DFT results

Q: What does r2SCAN + spin-orbit coupling give for valence-band holes in Mg2(PO4)Cl (space group Pna21) (remark: The holes are so heavy that they may hop rather than move in bands, which the calculation assumes)?
A: The thermopower at 900 K for a doping level of 1e+18 cm⁻³ is 882 μV/K, the thermopower at 900 K for a doping level of 1e+19 cm⁻³ is 684 μV/K, the thermopower at 900 K for a doping level of 1e+20 cm⁻³ is 485 μV/K and the thermopower at 900 K for a doping level of 1e+21 cm⁻³ is 285 μV/K.

Task: estimate the HSE06 + spin-orbit coupling result for electrons in marcasite-type RuAs2 (space group Pnnm).
Answer: thermopower at 900 K for a doping level of 1e+18 cm⁻³ -426 μV/K, thermopower at 900 K for a doping level of 1e+19 cm⁻³ -456 μV/K, thermopower at 900 K for a doping level of 1e+20 cm⁻³ -266 μV/K and thermopower at 900 K for a doping level of 1e+21 cm⁻³ -118 μV/K

Task: estimate the r2SCAN + spin-orbit coupling result for electrons in Zr3Ni4Ge4 (space group Immm) (remark: The undoped crystal's own electrons and holes change the coefficient by 10 μV/K or more up to 10²¹ per cm³ at 300 K, up to 10²¹ at 600 K and up to 10²¹ at 900 K, and the second set's often at heavier doping and lower temperature too. Those values, of which some even have their sign reversed, hang on the overlap, and on giving electrons and holes the same relaxation time. HSE06 gives these bands no gap).
Answer: thermopower at 900 K for a doping level of 1e+18 cm⁻³ 12 μV/K, thermopower at 900 K for a doping level of 1e+19 cm⁻³ 12 μV/K, thermopower at 900 K for a doping level of 1e+20 cm⁻³ 11 μV/K and thermopower at 900 K for a doping level of 1e+21 cm⁻³ 1 μV/K

Task: estimate the HSE06 + spin-orbit coupling result for conduction electrons in MgZn3Se4 (space group I-42m).
Answer: thermopower at 900 K for a doping level of 1e+18 cm⁻³ -401 μV/K, thermopower at 900 K for a doping level of 1e+19 cm⁻³ -212 μV/K and thermopower at 900 K for a doping level of 1e+20 cm⁻³ -73 μV/K

Q: What does r2SCAN + spin-orbit coupling give for holes in NiAs-type BaO (space group P63/mmc)?
A: The thermopower at 900 K for a doping level of 1e+18 cm⁻³ is 860 μV/K, the thermopower at 900 K for a doping level of 1e+19 cm⁻³ is 662 μV/K, the thermopower at 900 K for a doping level of 1e+20 cm⁻³ is 464 μV/K and the thermopower at 900 K for a doping level of 1e+21 cm⁻³ is 269 μV/K.

Q: What does HSE06 + spin-orbit coupling give for valence-band holes in Hf3SnO8 (space group P2)?
A: The thermopower at 900 K for a doping level of 1e+18 cm⁻³ is 885 μV/K, the thermopower at 900 K for a doping level of 1e+19 cm⁻³ is 687 μV/K, the thermopower at 900 K for a doping level of 1e+20 cm⁻³ is 488 μV/K and the thermopower at 900 K for a doping level of 1e+21 cm⁻³ is 292 μV/K.

Task: estimate the HSE06 + spin-orbit coupling result for holes in Ba2SrBi2 (space group Cmc21).
Answer: thermopower at 900 K for a doping level of 1e+18 cm⁻³ 388 μV/K, thermopower at 900 K for a doping level of 1e+19 cm⁻³ 414 μV/K, thermopower at 900 K for a doping level of 1e+20 cm⁻³ 228 μV/K and thermopower at 900 K for a doping level of 1e+21 cm⁻³ 84 μV/K

Task: estimate the r2SCAN + spin-orbit coupling result for valence-band holes in post-perovskite magnesium metagermanate.
Answer: thermopower at 900 K for a doping level of 1e+18 cm⁻³ 880 μV/K, thermopower at 900 K for a doping level of 1e+19 cm⁻³ 682 μV/K, thermopower at 900 K for a doping level of 1e+20 cm⁻³ 484 μV/K and thermopower at 900 K for a doping level of 1e+21 cm⁻³ 289 μV/K

Task: estimate the r2SCAN + spin-orbit coupling result for electrons in SrMgNiH4 (space group P213).
Answer: thermopower at 900 K for a doping level of 1e+18 cm⁻³ -805 μV/K, thermopower at 900 K for a doping level of 1e+19 cm⁻³ -607 μV/K, thermopower at 900 K for a doping level of 1e+20 cm⁻³ -408 μV/K and thermopower at 900 K for a doping level of 1e+21 cm⁻³ -210 μV/K

Q: What does r2SCAN + spin-orbit coupling give for holes in CaNb2F12 (space group C2) (remark: The holes are so heavy that they may hop rather than move in bands, which the calculation assumes)?
A: The thermopower at 900 K for a doping level of 1e+18 cm⁻³ is 979 μV/K, the thermopower at 900 K for a doping level of 1e+19 cm⁻³ is 781 μV/K, the thermopower at 900 K for a doping level of 1e+20 cm⁻³ is 583 μV/K and the thermopower at 900 K for a doping level of 1e+21 cm⁻³ is 384 μV/K.

Q: What does HSE06 + spin-orbit coupling give for conduction electrons in Bi2GeO5 (space group C2/c)?
A: The thermopower at 900 K for a doping level of 1e+18 cm⁻³ is -681 μV/K, the thermopower at 900 K for a doping level of 1e+19 cm⁻³ is -482 μV/K, the thermopower at 900 K for a doping level of 1e+20 cm⁻³ is -285 μV/K and the thermopower at 900 K for a doping level of 1e+21 cm⁻³ is -95 μV/K.

Task: estimate the HSE06 + spin-orbit coupling result for conduction electrons in barium gallate (BaGa2O4) (space group P6322).
Answer: thermopower at 900 K for a doping level of 1e+18 cm⁻³ -515 μV/K, thermopower at 900 K for a doping level of 1e+19 cm⁻³ -319 μV/K and thermopower at 900 K for a doping level of 1e+20 cm⁻³ -141 μV/K

Task: estimate the HSE06 + spin-orbit coupling result for conduction electrons in Pt3In7 (space group Im-3m).
Answer: thermopower at 900 K for a doping level of 1e+18 cm⁻³ -3 μV/K, thermopower at 900 K for a doping level of 1e+19 cm⁻³ -3 μV/K, thermopower at 900 K for a doping level of 1e+20 cm⁻³ -2 μV/K and thermopower at 900 K for a doping level of 1e+21 cm⁻³ 2 μV/K

Task: estimate the r2SCAN + spin-orbit coupling result for valence-band holes in Cs3ZnCl5 (space group I4/mcm) (remark: The holes are so heavy that they may hop rather than move in bands, which the calculation assumes).
Answer: thermopower at 900 K for a doping level of 1e+18 cm⁻³ 819 μV/K, thermopower at 900 K for a doping level of 1e+19 cm⁻³ 621 μV/K, thermopower at 900 K for a doping level of 1e+20 cm⁻³ 422 μV/K and thermopower at 900 K for a doping level of 1e+21 cm⁻³ 220 μV/K

Q: What does r2SCAN + spin-orbit coupling give for valence-band holes in Zn(NO3)2·2H2O (space group P21/c)?
A: The thermopower at 900 K for a doping level of 1e+18 cm⁻³ is 780 μV/K, the thermopower at 900 K for a doping level of 1e+19 cm⁻³ is 581 μV/K, the thermopower at 900 K for a doping level of 1e+20 cm⁻³ is 383 μV/K and the thermopower at 900 K for a doping level of 1e+21 cm⁻³ is 188 μV/K.

Q: What does r2SCAN + spin-orbit coupling give for valence-band holes in cesium chlorate (CsClO3) (space group R3m)?
A: The thermopower at 900 K for a doping level of 1e+18 cm⁻³ is 808 μV/K, the thermopower at 900 K for a doping level of 1e+19 cm⁻³ is 610 μV/K, the thermopower at 900 K for a doping level of 1e+20 cm⁻³ is 412 μV/K and the thermopower at 900 K for a doping level of 1e+21 cm⁻³ is 216 μV/K.